r²SCAN predicts that vacancy-assisted diffusion of substitutional F on N sites in alpha-gallium nitride (path: the lowest for long-range travel within one plane, charge +3) (remark: the pair may not be bound; not checked against measurements) has an activation barrier for hopping of 3.35 eV.

optB86b-vdW on r²SCAN geometries predicts that vacancy-mediated migration of Ag in cubic titanium nitride (TiN) [Fm-3m, #225] (substitutional on the Ti site, paired with V_Ti) (remark: not checked against measurements; activation energies built on it missed their lab check) has an activation energy for migration in three dimensions of 3.35 eV and a highest saddle-point energy for solute jumps, relative to the most stable solute–vacancy pair of 0.54 eV.

RPBE predicts that diffusion of the N vacancy along the (10-11) twin boundary in WC-type TaN (remark: not checked against measurements) has a diffusion barrier along [1-210] of 1.85 eV, a diffusion barrier along [10-1-2] of 3.46 eV, a minimum migration barrier over directions, relative to the bulk value of -1.92 eV and a migration barrier in the easiest direction minus the bulk's, plus the segregation energy of -3.14 eV.

RPBE on r²SCAN geometries predicts that vacancy-mediated migration of Li in cubic ruthenium aluminide (RuAl) [Pm-3m, #221] (substitutional on the Ru site, paired with V_Ru) (remark: not checked against measurements; an upper bound; activation energies built on it missed their lab check) has an activation energy for migration in three dimensions of 2.15 eV and a highest saddle-point energy for solute jumps, relative to the most stable solute–vacancy pair of 1.09 eV.

PBEsol on r²SCAN geometries predicts that Si migration by the vacancy mechanism in MoN [Pnma] (on Mo's site, paired with a vacancy of Mo, axes b < c < a) (remark: not checked against measurements; the perfect host can distort, which makes this less sure; a structure wasn't relaxed in its final electronic state; activation energies built on it missed their lab check) has a diffusion barrier along [010] of 3.37 eV, an upper-bound activation energy for migration in three dimensions of 3.68 eV and a highest saddle-point energy for solute jumps, relative to the most stable solute–vacancy pair of 3.37 eV.

PBEsol gives Cr diffusing interstitially in monoclinic IGZO (InGaZnO$_4$) [P2/m, #10] (with its cations ordered, path: the lowest for long-range travel along one line, charge +3) (remark: depends on the cell's size; not checked against measurements) an activation barrier for hopping of 0.95 eV.

RPBE on r²SCAN geometries predicts that vacancy-mediated migration of Cu in tetragonal dimolybdenum nitride (Mo$_2$N) [I4$_1$/amd, #141] (substitutional on the Mo site, paired with V_Mo) (remark: not checked against measurements; the host's order may not be its lowest; the perfect host can distort, which makes this less sure; the ideal crystal is unstable in this method; activation energies built on it missed their lab check) has an activation energy for migration in three dimensions of 2.61 eV and a highest saddle-point energy for solute jumps, relative to the most stable solute–vacancy pair of 0.03 eV.

PBEsol gives the titanium vacancy on the Si/Ti-terminated (10-10) face of Ti$_5$Si$_3$ in the Mn$_5$Si$_3$ structure (without reconstruction, thermodynamically most stable termination) (remark: the same calculation in r2SCAN missed its lab check on pure metals' adatoms) a diffusion barrier E$_m$ along [001] of 0.76 eV and an activation energy for diffusion along [001] (formation + migration), stoichiometric crystal at 300 °C of 2.53 eV.

r²SCAN gives vacancy-mediated migration of Co in trigonal divanadium nitride (V$_2$N) [P-31m, #162] (on the V sublattice, in a pair with one V vacancy) (remark: not checked against measurements; a lower path may be missing; activation energies built on it missed their lab check) a barrier to migration parallel to the (001) plane of 2.59 eV, an upper-bound activation energy for migration in three dimensions of 2.76 eV and a highest saddle-point energy for solute jumps, relative to the most stable solute–vacancy pair of 1.57 eV.

optB86b-vdW on r²SCAN geometries predicts that Zn diffusing interstitially in cubic hafnium nitride (HfN) [Fm-3m, #225] (remark: not checked against measurements) has an activation energy for migration in three dimensions of 2.61 eV, a transition-state solution energy of Zn, highest saddle, vs. elemental bulk Zn of 10.88 eV, an E$_{int}$ − E$_{min}$, with E$_{int}$ for the true interstitial and E$_{min}$ for the lowest-energy form, on a host site of 1.58 eV and a migration barrier for purely interstitial diffusion, without occupying a host lattice site of 1.03 eV.

PBEsol predicts that N diffusing interstitially in rock-salt titanium carbide (path: the lowest for long-range travel) (remark: not checked against measurements) has an activation barrier for hopping of 2.85 eV.

r²SCAN predicts that vacancy-assisted diffusion of substitutional P on N sites in β-silicon nitride (path: the lowest for long-range travel along one line, charge +1) (remark: not checked against measurements) has an activation barrier for hopping of 4.87 eV.

r²SCAN gives Co migration by the interstitial mechanism in 3C-SiC [F-43m] (path: the lowest for long-range travel, charge 0) (remark: not checked against measurements) an activation barrier for hopping of 2.54 eV, a migration volume ΔV$_m$ = ∂E$_m$/∂P of 4.6 Å³, a strain derivative of the migration barrier for biaxial strain in the (001) plane (tensile positive), minimum over orientations of -147 meV/%, a maximum ∂E$_m$/∂ε$_{biax}$ over orientations, (001) plane, tensile strain positive of -59 meV/%, a minimum strain derivative of the migration barrier over orientations, uniaxial stress along [110] (tensile strain positive) of -115 meV/% and a maximum strain derivative of the migration barrier over orientations, uniaxial stress along [110] (tensile strain positive) of 22 meV/%.

RPBE predicts that a surface Lu vacancy on Lu-terminated Al$_2$Lu(100) (C15 structure) (without reconstruction, thermodynamically most stable termination) (remark: the same calculation in r2SCAN missed its lab check on pure metals' adatoms; a lower path may exist; this ideal face wouldn't be stable in equilibrium) has a migration barrier E$_m$ along the faster of two orthogonal in-plane axes of 1.95 eV and a migration energy barrier ΔE$_m$ for the slower of two perpendicular axes in the surface plane of 2.45 eV.

RPBE on r²SCAN geometries gives vacancy-mediated migration of W in hexagonal vanadium nitride (VN) [P-6m2, #187] (on the V sublattice, in a pair with one V vacancy) (remark: not checked against measurements; activation energies built on it missed their lab check) a diffusion barrier along [001] of 3.37 eV, an upper-bound activation energy for migration in three dimensions of 3.89 eV and a highest saddle-point energy for solute jumps, relative to the most stable solute–vacancy pair of 3.37 eV.

RPBE gives vacancy-assisted diffusion of substitutional C on N sites in cubic zirconium nitride (path: the lowest for long-range travel) (remark: not checked against measurements) an activation barrier for hopping of 4.47 eV.

PBEsol gives Co migration by the vacancy mechanism in Ag [Fm-3m] (path: the lowest for long-range travel, on Ag's site, paired with a vacancy of Ag) an activation barrier for hopping of 0.91 eV.

HSE06 on r²SCAN geometries predicts that Ru diffusing interstitially in hexagonal molybdenum phosphide (MoP) [P-6m2, #187] (remark: not checked against measurements; a hybrid on so coarse a k-mesh is unreliable in a metal) has a barrier to migration parallel to the (001) plane of 1.45 eV.

PBEsol predicts that diffusion of the Si vacancy along the (113) twin boundary in C54 TiSi2 (taking a as the shortest and c as the longest cell axis) (remark: not checked against measurements) has a diffusion barrier along [1-10] of 0.32 eV, a migration energy in the plane, orthogonal to [1-10] of 0.89 eV, a minimum migration barrier over directions, relative to the bulk value of -0.16 eV and a migration barrier in the easiest direction minus the bulk's, plus the segregation energy of -2.06 eV.

PBEsol gives F diffusing interstitially in diamond (carbon) (path: the lowest for long-range travel, charge +1) (remark: a change of spin could lower the barrier) an activation barrier for hopping of 3.40 eV.

PBEsol predicts that an adatom of tungsten on (321)-oriented b.c.c. tungsten (bulk-truncated surface, enlarged supercell with 144 sites) (remark: the same calculation in r2SCAN missed its lab check; a lower path may exist) has a barrier height for migration crosswise to [-111] of 2.30 eV.

PBEsol predicts that the Mo adatom on Si-terminated A15 Mo3Si(110) (ideal cut, lowest-energy termination) (remark: the same calculation in r2SCAN missed its lab check on pure metals' adatoms) has a diffusion barrier E$_m$ along [001] of 0.70 eV and an activation energy for diffusion along [001] (formation + migration), stoichiometric crystal at 300 °C of 1.98 eV.

PBEsol gives Nb migration by the vacancy mechanism in monoclinic HfO2 [P21/c] (path: the lowest for long-range travel along one line, on Hf's site, paired with a vacancy of Hf, charge -3) (remark: not checked against measurements) an activation barrier for hopping of 3.15 eV.

PBEsol predicts that diffusion of the Ni self-interstitial along the coincidence interface of Si-terminated NiSi2(111) with Ti-terminated TiN(111) (7:12 coincidence cell, rotation angle 10.9°, TiN strained by -2.8% and -2.8%) (remark: the same calculation in r2SCAN missed its lab check; an idealized interface; a path might leave an antisite behind) has a diffusion barrier along [-101] of 1.59 eV, a diffusion barrier along [1-21] of 1.59 eV, a minimum migration barrier over directions, relative to the bulk value of -0.01 eV and a migration barrier in the easiest direction minus the bulk's, plus the segregation energy of -1.72 eV.

PBEsol gives B diffusing interstitially in 3C-gallium phosphide (path: the lowest for long-range travel, charge +1) (remark: not checked against measurements) an activation barrier for hopping of 0.64 eV, a migration volume ΔV$_m$ = ∂E$_m$/∂P of -3.9 Å³, a strain derivative of the migration barrier for biaxial strain in the (001) plane (tensile positive), minimum over orientations of -7 meV/%, a maximum ∂E$_m$/∂ε$_{biax}$ over orientations, (001) plane, tensile strain positive of 83 meV/%, a minimum strain derivative of the migration barrier over orientations, uniaxial stress along [110] (tensile strain positive) of -4 meV/% and a maximum strain derivative of the migration barrier over orientations, uniaxial stress along [110] (tensile strain positive) of 62 meV/%.

r²SCAN predicts that diffusion of the Al self-interstitial along the Σ3 (112)[1-10] symmetric tilt grain boundary in L12 Al3Sc (remark: not checked against measurements) has a diffusion barrier along [1-10] of 0.60 eV, a diffusion barrier along [11-1] of 0.94 eV, a minimum migration barrier over directions, relative to the bulk value of 0.52 eV and a migration barrier in the easiest direction minus the bulk's, plus the segregation energy of -1.63 eV.

r²SCAN predicts that Si_Pd-V_Pd pair in hexagonal palladium silicide (Pd$_2$Si) [P-62m, #189] (remark: this method missed its lab check on diffusion in compounds; its lowest form is 2 × Pd vacancy plus Si interstitial; a lower path may exist; may depend on the cell's size; the crystal distorts easily, so it may depend on the cell) has a c-axis migration barrier of 1.41 eV, an activation energy for c-axis migration, measured from the lowest-lying metastable configuration on the path of 1.30 eV and an E$_{sp}$ − E$_{unrec}$ (∥ c), saddle point minus unreconstructed defect of 0.96 eV.

HSE06 predicts that La migration by the vacancy mechanism in bixbyite In2O3 [Ia-3] (path: the lowest for long-range travel, on In's site, paired with a vacancy of In, charge -3) (remark: not checked against measurements) has an activation barrier for hopping of 2.44 eV.

r²SCAN gives an adsorbed Ir atom on fcc-Ir(111) (unreconstructed) (remark: this method missed its lab check; uses lower magnetic states in which it wasn't relaxed) a saddle-point energy for migration relative to the initial site of 0.36 eV and an activation energy of diffusion, formation plus migration of 2.20 eV.

HSE06 predicts that diffusion of the O vacancy along the (-111) twin boundary in monoclinic ZrO2 (charge +2) (remark: not checked against measurements; no finite-size charge correction; the two grains differ in potential) has a diffusion barrier along [101] of 0.85 eV, a migration energy in the plane, orthogonal to [101] of 1.06 eV and a minimum migration barrier over directions, relative to the bulk value of 0.10 eV.

PBEsol gives the Zr adatom on Al-terminated D023 Al3Zr(112) (without reconstruction, thermodynamically most stable termination) (remark: the same calculation in r2SCAN missed its lab check on pure metals' adatoms; uses lower magnetic states in which it wasn't relaxed) a diffusion barrier E$_m$ along [-110] of 0.83 eV and an activation energy for diffusion along [-110] (formation + migration), stoichiometric crystal at 300 °C of 2.63 eV.

RPBE on r²SCAN geometries gives vacancy-mediated migration of Co in hexagonal niobium nitride (NbN) [P-6m2, #187] (substitutional on the N site, paired with V_N) (remark: not checked against measurements; a lower path may be missing; activation energies built on it missed their lab check) a barrier to migration parallel to the (001) plane of 2.88 eV and a highest saddle-point energy for solute jumps, relative to the most stable solute–vacancy pair of 0.32 eV.